Simulation summary

HfTi3Si4 (#11), -2.25% uniaxial deformation along [100] by r2SCAN → distance from Ti to its farthest first-shell neighbor 2.808 Å, average Poisson strain 0.548 %
WMoTe4 (P-6m2), +1.5% biaxial strain in the (0001) plane, other dimensions held by GW (G0W0@PBE) → calculated E_gap 1.0 eV
tetragonal Mn2Sb (P4/nmm), +3% uniaxial strain along [001] by PBEsol → magnetization M 0.0 Bohr magnetons per atom [experiment: unstrained Mn2Sb (P4/nmm): saturation moment per atom = 0.627 μB (0 K, absolute saturation)]
rock-salt vanadium(III) nitride by PBE → volumetric mass density 6.188 g/cm³, nearest-neighbor distance averaged over all atoms 2.058 Å, a-axis length 4.116 Å, ⟨d⟩ from the V site to its 6 NNs 2.058 Å [experiment: density = 6.04 g/cm³ (B1 rock-salt, directly measured, not X-ray), a = 4.139 Å (face centred cubic)]
CaZn2P2 (#164), +2% biaxial (0001) strain at constant perpendicular cell length by PBEsol0 → calculated E_gap 2.0 eV
Si2GeSb4 (#11) by PBEsol → calculated E_gap 0.0 eV
delta-tungsten mononitride (#187) by PBE → min. optical phonon freq. at Γ (imag. as negative) 450.2 1/cm
ZrHfO4 (#119) by PBE → V/N 14 A^3/atom
Zn2AsBr (#3), (001)-plane biaxial strain: +1.6% by PBE+D3(BJ) → calculated Eg (direct) 0.461 eV
Ga3P2Sb (#156) by revPBE+D3(BJ) (remark: doubtful) → modulus of rigidity (Hill average) 34.82 GPa, isotropic Young's modulus in the Voigt–Reuss–Hill (VRH) scheme 89.49 GPa, elastic stiffness constant C11 117.7 GPa, elastic stiffness constant C12 55.50 GPa, elastic stiffness constant C13 33.82 GPa, elastic stiffness constant C33 143.3 GPa
MgZnO2 (#8), +3% uniaxial deformation along [010] by PBE → distance from O to its farthest first-shell neighbor 2.025 Å, average Poisson strain -1.082 %
anduoite (ruthenium diarsenide), at 8 GPa by MACE-MPA-0 (machine-learned potential) (remark: without LO-TO splitting) → highest Γ-point phonon frequency 288 1/cm
YSc2InN4 (P4mm) by PBEsol (remark: doubtful: it includes the strain energy of another functional's geometry) → formation energy from the elements -1.4 eV atom⁻¹
Ga3AlN2P2 (#35), +3.6% biaxial (001) strain at constant perpendicular cell length by PBE → elastic strain energy 30.57 meV atom⁻¹, mean in-plane stress σ∥ (positive = tensile) 7.910 GPa
HgSiNAs (#156), lattice fixed to that of HgSiNP by PBE → modulus of rigidity (Hill average) 26.67 GPa, isotropic Young's modulus in the Voigt–Reuss–Hill (VRH) scheme 74.15 GPa, elastic stiffness constant C11 158.2 GPa, elastic stiffness constant C12 79.43 GPa, elastic stiffness constant C13 76.03 GPa, elastic stiffness constant C33 252.5 GPa
Mg3Zn4S2Se5 (R3m) by AM05 → formation energy from the elements -0.9 eV atom⁻¹